Computed values

crystal; case; method; remark; log10 of the equilibrium site occupancy (fraction of sites) by the intact molecule at 250 °C, neglecting reactions
amorphous HfO2 surface with an OH density of 6.7 nm⁻²; "tetrakis(dimethylamido)hafnium adsorbed on a full inhibitor layer of phenylphosphonic acid (bound by PhPO3H2 + OH* → PC6H5O3* + H* + H2O; 3.3 per nm²), less one molecule per cell,, 1.19 nm² supercell, gas pressure 10 Pa"; transition-state theory on rev-vdW-DF2//r2SCAN+rVV10; "not checked against measurements; one patch of a glass that a learned potential made; with estimated vibrations"; -9.0